Simulation summary

| compound | system | method | remark | O 1s BE shift (initial state only) vs. mean O BE of the defect-free film [eV] | O 1s binding energy shift in the initial-state approximation, relative to the same atom without the defect [eV] |
|---|---|---|---|---|---|
| amorphous InGaZnO4 of low density (5.24 g/cm³) | O atom (bonded to 3 In and 1 Zn; 3.16 Å from the defect) at an O vacancy holding two H (charge 0; as two H on metals; the missing O was bonded to 1 In, 1 Ga and 1 Zn; nearest metals Ga at 1.7 Å, Zn at 1.8 Å, In at 2.7 Å, Zn at 2.8 Å and In at 3.5 Å) | r2SCAN | not checked against measurements; a learned potential made the glass; with the core hole its sign may differ | -0.04 | -0.03 |